According to r²SCAN+U, K₂MgNp₃O₁₂ in P1̄ has an energy above hull of 89 meV/atom and a density of 5.26 g/cm³. According to DFT (r2SCAN), Ti4Ni4Ge7 in I4/mmm has a states at the Fermi level of 0.54 per eV per atom. At the DFT (r2SCAN) level, AmAgZnP₂ in P3m1 shows a plasma frequency of 3.00 eV, a rms Fermi velocity of 3.78 ×10⁵ m/s, a resistivity times mean free path of 21.4 ×10⁻¹⁶ Ω m², a lowest plasma frequency of 2.69 eV, a highest plasma frequency of 3.15 eV and a resistivity times mean free path along best axis of 20.0 ×10⁻¹⁶ Ω m². According to DFT (r2SCAN), Ca₇Pd₃ in P6₃mc has a nearest neighbours (Ca–Pd) of 2.89 Å. According to r²SCAN+rVV10, CaPdBi₂ in Cmcm has a states at Fermi level with spin-orbit coupling of 0.42 per eV per atom. At the r²SCAN+rVV10 level, CsScSe4 in P4/nbm shows a formation energy of -1.25 eV/atom. According to DFT (r2SCAN), Pd₂B in Pnnm has an electrons per atom (filled shells, Pd 4d) of 9.1, a band centre from the Fermi level (filled shells, Pd 4d) of -3.65 eV, an electrons per atom (filled shells, B 2p) of 2.3 and a band centre from the Fermi level (filled shells, B 2p) of -4.78 eV. According to DFT (r2SCAN), Mg6Ag2Al in Immm has a colour CIELAB (L*) of 94, a colour CIELAB (a*) of -1, a colour CIELAB (b*) of 0.00 and a colour CIELAB (C*) of 1. At the r²SCAN+rVV10 level, CePuPBr2 in P3m1 shows a mean Bader basin volume (Ce) of 21.4 Å³, a mean Bader basin volume (Pu) of 22.1 Å³, a mean Bader basin volume (P) of 28.7 Å³ and a mean Bader basin volume (Br) of 36.7 Å³. According to DFT (r2SCAN), Co₇Sn₈ in P2/m has a mean Bader charge (Co) of -0.28 e and a mean Bader charge (Sn) of 0.25 e. At the DFT (r2SCAN) level, Y₃Pd₂Zn₃ in P6̄2m shows a resistivity times mean free path along worst axis of 32.1 ×10⁻¹⁶ Ω m². According to DFT (r2SCAN), LaVB₄ in P6/mmm has a quadrupole coupling size (V) of 0.894 MHz, a highest NQR line (V) of 0.192 MHz, a field gradient Vzz (B) of 0.39 ×10²¹ V/m², a field gradient's asymmetry (B) of 0.00, a quadrupole coupling size (B) of 0.385 MHz and a highest NQR line (B) of 0.193 MHz. According to DFT (r2SCAN), PtAg₆ in R3̄m has a states at Fermi level with spin-orbit coupling of 0.26 per eV per atom. According to DFT (r2SCAN), Nd₂Ta₂O₇Cl₂ in C2/m has an electrons per atom (filled shells, Nd 5d) of 1.2, a band centre from the valence band top (filled shells, Nd 5d) of -2.35 eV, an electrons per atom (filled shells, Ta 5d) of 2.3, a band centre from the valence band top (filled shells, Ta 5d) of -3.64 eV, an electrons per atom (filled shells, O 2p) of 4.9 and a band centre from the valence band top (filled shells, O 2p) of -2.15 eV. At the r²SCAN+U level, Sr2YFeO5 in Cmc21 shows a gap slope with pressure of -16.1 meV/GPa, a computed gap slope with log volume of 1.50 eV, a computed least direct gap slope with log volume of 1.50 eV, a log moment slope with log volume of 0.04 and a hydrostatic bulk modulus of 92.8 GPa. According to r²SCAN shifted to the HSE06 gap, CaRh2O4 in Pnma has a refractive index at 589 nm (along a) of 2.70, a refractive index at 589 nm (along b) of 2.74 and a refractive index at 589 nm (along c) of 2.72.